{"compound": "isolated slab with 6 metal-atom layers built from bulk antipolar Pbca ZrO2 in the (001) orientation", "system": "indices referred to a 10.1 × 5.3 × 5.1 Å cell, clean surfaces, 1 Sr substituting for Zr and 1 O vacancy per 53 Å² surface cell, dopants in the top cation layer", "method": "PBEsol on r2SCAN+rVV10 geometries", "remark": "not checked against measurements", "solution energy (taking up rock-salt SrO and giving off monoclinic ZrO2) [eV per Sr]": -1.100, "change on doping in the vacuum-level step (face near the dopants minus far face) [eV]": -0.58}
{"compound": "a free-standing (110) film of 6 cation layers cut from rutile (P42/mnm) TiO2", "system": "2×1 cell, bare, doped with 1 Sr for Ti and 1 O vacancy per 38 Å² cell, dopants in the second cation layer", "method": "r2SCAN+rVV10", "remark": "not checked against measurements", "solution energy (taking up rock-salt SrO and giving off rutile TiO2) [eV per Sr]": 0.749, "change on doping in the vacuum-level step (face near the dopants minus far face) [eV]": 0.34}